* Zr4TiO10 (I4/mmm, No. 139): DFT-PBE (remark: doubtful: it includes the strain energy of another functional's geometry) formation energy -3.27 eV atom⁻¹
* aluminum antimonide, -1% axial strain in the [111] direction: PBE+D3(BJ) (remark: doubtful: the k-points may have missed a band edge, or a crossing of bands) electron effective mass 0.34 m_e; vs experimental value: unstrained AlSb (zincblende, F-43m): electron mass 0.39 m_e